Calculated properties

PBEsol run on trigonal Sr₂CdZnO₂Te₂ (space group No. 156) finished: mean electron effective mass = 0.19 m_e
r2SCAN run on rhombohedral magnesium carbodiimide (space group No. 166), -1% (112̄0) biaxial strain (remark: doubtful) finished: mean electron effective mass = 0.95 m_e
optB86b-vdW run on cubic argon (space group No. 229), at p = 2 GPa finished: mean electron effective mass = 0.51 m_e; vs measured: Ar (solid, Fm-3m) at ambient pressure: electron mass = 0.45 m_e (from Wannier series of CH3I impurity, impurity exciton spectra)
LDA run on orthorhombic carbon ditelluride (space group No. 60), at p = 1.5 GPa finished: mean electron effective mass = 0.47 m_e
r2SCAN+D3(BJ) run on hexagonal CHBr₃ (space group No. 173), at p = 8 GPa finished: mean electron effective mass = 0.68 m_e
r2SCAN run on BaAu2HfSe4 (space group I222) finished: mean electron effective mass = 0.57 m_e
rVV10 run on orthorhombic C₈H₆Cl₂N₂ (space group No. 29) (remark: doubtful) finished: mean electron effective mass = 2.16 m_e
TASK run on AgCuBi2O2Se2 (space group P-4m2) finished: mean electron effective mass = 0.22 m_e
r2SCAN run on InGeO3 (space group P-31m) finished: mean electron effective mass = 0.25 m_e
GLLB-SC run on orthorhombic InAl₃P₄ (space group No. 38) finished: mean electron effective mass = 0.35 m_e
r2SCAN+D3(BJ) run on orthorhombic fluorotribromomethane (space group No. 62), at p = 4.5 GPa (remark: doubtful) finished: mean electron effective mass = 2.83 m_e
LDA run on monoclinic PO₂ (space group No. 14) finished: mean electron effective mass = 0.93 m_e
r2SCAN+D3(BJ) run on orthorhombic dibismuth triselenide (space group No. 56) finished: mean electron effective mass = 0.27 m_e; vs measured: Bi2Se3 (R-3m): electron mass = 0.155 m_e
mBJ run on monoclinic K₂Sn₂O₅ (space group No. 12) finished: mean electron effective mass = 0.50 m_e
PBEsol run on orthorhombic ZnGaF₅ (space group No. 71), +3% [100] uniaxial strain, lateral dimensions fixed finished: mean electron effective mass = 0.41 m_e
HSE06 run on SrCdH4F8 (space group F222) finished: mean electron effective mass = 0.63 m_e
PBEsol run on NaSc2AsO6 (space group R3) finished: mean electron effective mass = 0.83 m_e
PBEsol run on tetragonal Pb₂ZnGe₂O₇ (space group No. 113), using the Ca₂ZnGe₂O₇ cell parameters finished: mean electron effective mass = 0.38 m_e
r2SCAN run on cubic caesium hydride (space group No. 221), +3% (111) biaxial strain finished: mean electron effective mass = 0.42 m_e
PBEsol run on rhombohedral Rb₅CuAs₂ (space group No. 166) finished: mean electron effective mass = 0.19 m_e
WC run on hexagonal Ga₂CuAgO₄ (space group No. 187) finished: mean electron effective mass = 0.42 m_e
LDA run on trigonal CaPb₂S₃ (space group No. 164) finished: mean electron effective mass = 0.21 m_e
r2SCAN run on rhombohedral YScAl₂N₄ (space group No. 160) finished: mean electron effective mass = 0.39 m_e
r2SCAN+D3(BJ) run on triclinic C₈H₆N₂O₂Se₄ (space group No. 2), -0.8% (100) biaxial strain (remark: doubtful) finished: mean electron effective mass = 0.68 m_e